DFT results

- 4H-SiC, F-for-C substitution next to N at an interstitial site (F_C–N_i), 4H polytype, charge +1, spin 1/2, on the hexagonal site of C, about Cs symmetry, nucleus: F with 1 Si at 1.62 Å, part of the defect, 1.96 Å from the atom with the most spin: r2SCAN on HSE06 geometries (remark: a lower, rearranged state exists; in a test radical the isotropic part was over 25% off the all-electron value) a_iso(¹⁹F) 537 MHz, anisotropic hf coupling A_aniso of ¹⁹F (A∥ = A_iso + 2A_aniso) 171 MHz
- wurtzite ZnO (P63mc), F on O's site next to N on O's site, charge +1, spin 1/2, about Cs symmetry, nucleus: F with 4 Zn at 2.15 to 2.24 Å, part of the defect, 3.21 Å from the atom with the most spin: r2SCAN on HSE06 geometries (remark: in a test radical the isotropic part was over 25% off the all-electron value) a_iso(¹⁹F) -12.9 MHz, anisotropic hf coupling A_aniso of ¹⁹F (A∥ = A_iso + 2A_aniso) 0.23 MHz
- Si, F at an interstitial site next to O at an interstitial site (F_i–O_i), charge 0, spin 1/2, about Cs symmetry, nucleus: F with 1 Si at 1.63 Å, part of the defect, 2.4 Å from the atom with the most spin: r2SCAN on HSE06 geometries (remark: this charge is never the stable one; in a test radical the isotropic part was over 25% off the all-electron value) a_iso(¹⁹F) 250 MHz, anisotropic hf coupling A_aniso of ¹⁹F (A∥ = A_iso + 2A_aniso) 30.5 MHz
- α-quartz SiO2 (#154), F-for-O substitution next to a Ge-for-Si substitution (F_O–Ge_Si), charge 0, spin 1/2, about C1 symmetry, nucleus: F with 1 Si at 1.58 Å, part of the defect, 2.93 Å from the atom with the most spin: DD-PBE0 on HSE06 geometries a_iso(¹⁹F) 3.44 MHz, anisotropic hf coupling A_aniso of ¹⁹F (A∥ = A_iso + 2A_aniso) 1.38 MHz, Voronoi spin population of the atom 0.000 electrons
- sinoite (Si2N2O), F-for-O substitution next to H at an interstitial site (F_O–H_i), charge -1, spin 1/2, about Cs symmetry, nucleus: F with 2 Si at 1.90 to 1.94 Å, part of the defect, 1.9 Å from the atom with the most spin: DD-PBE0 on HSE06 geometries (remark: this charge is never the stable one) a_iso(¹⁹F) 299 MHz, anisotropic hf coupling A_aniso of ¹⁹F (A∥ = A_iso + 2A_aniso) 130 MHz, Voronoi spin population of the atom 0.074 electrons
- bixbyite In2O3 (Ia-3), interstitial F next to interstitial F, charge -1, spin 1/2, about C1 symmetry, nucleus: F with 3 In at 2.19 to 2.26 Å and 3 O at 2.45 to 2.48 Å, part of the defect, 5.3 Å from the atom with the most spin: HSE06 (remark: in a test radical the isotropic part was over 25% off the all-electron value) a_iso(¹⁹F) 0.04 MHz, anisotropic hf coupling A_aniso of ¹⁹F (A∥ = A_iso + 2A_aniso) 1.47 MHz
- monoclinic HfO2, F-for-O substitution next to F at an interstitial site (F_O–F_i), charge +1, spin 1/2, on the O site with 3 Hf at a mean 2.08 Å, about C1 symmetry, nucleus: F with 3 Hf at 2.15 to 2.43 Å and 1 F at 2.29 Å, part of the defect, 3.69 Å from the atom with the most spin: r2SCAN on HSE06 geometries (remark: a lower, rearranged state exists; in a test radical the isotropic part was over 25% off the all-electron value) a_iso(¹⁹F) -0.89 MHz, anisotropic hf coupling A_aniso of ¹⁹F (A∥ = A_iso + 2A_aniso) 1.95 MHz
- GaN, F at an interstitial site next to H at an interstitial site (F_i–H_i), charge +1, spin 1/2, about C1 symmetry, nucleus: F with 2 Ga at 1.88 to 1.91 Å and 1 N at 2.07 Å, part of the defect, 2.07 Å from the atom with the most spin: DD-PBE0 on HSE06 geometries (remark: a lower, rearranged state exists) a_iso(¹⁹F) 506 MHz, anisotropic hf coupling A_aniso of ¹⁹F (A∥ = A_iso + 2A_aniso) 182 MHz, Voronoi spin population of the atom 0.094 electrons
- monoclinic Ga2O3, F-for-O substitution next to a Ga vacancy (F_O–V_Ga), charge +1, spin 3/2, on the Ga site with 4 O at a mean 1.84 Å and the O site with 3 Ga at a mean 1.91 Å, about Cs symmetry, nucleus: F with 2 Ga at 1.96 Å, part of the defect, 3.06 Å from the atom with the most spin: r2SCAN on HSE06 geometries (remark: the ground state is unsure; in a test radical the isotropic part was over 25% off the all-electron value) a_iso(¹⁹F) -0.78 MHz, anisotropic hf coupling A_aniso of ¹⁹F (A∥ = A_iso + 2A_aniso) 2.66 MHz
- HfZrO4 (Pc), F on O's site next to interstitial H, polar orthorhombic phase, Hf and Zr in alternate (001) planes, charge -1, spin 1/2, on the O site with 1 Hf and 2 Zr at a mean 2.11 Å, about C1 symmetry, nucleus: F with 2 Hf at 2.08 to 2.68 Å, 1 H at 2.10 Å, 2 Zr at 2.15 to 2.50 Å and 1 O at 2.38 Å, part of the defect, 2.15 Å from the atom with the most spin: PBEsol on HSE06 geometries (remark: this charge is never the stable one; in a test radical the isotropic part was over 25% off the all-electron value) a_iso(¹⁹F) 19.6 MHz, anisotropic hf coupling A_aniso of ¹⁹F (A∥ = A_iso + 2A_aniso) 19.2 MHz
- ZnGaInO4 (#10), F-for-O substitution next to a Li-for-Zn substitution (F_O–Li_Zn), Ga and Zn ordered in rows, charge +2, spin 1, on the O site with 3 In and 1 Zn at a mean 2.12 Å, about C1 symmetry, nucleus: F with 1 Li at 2.04 Å and 3 In at 2.29 to 2.33 Å, part of the defect, 2.79 Å from the atom with the most spin: DD-PBE0 on HSE06 geometries a_iso(¹⁹F) 0.22 MHz, anisotropic hf coupling A_aniso of ¹⁹F (A∥ = A_iso + 2A_aniso) -5.57 MHz, Voronoi spin population of the atom 0.007 electrons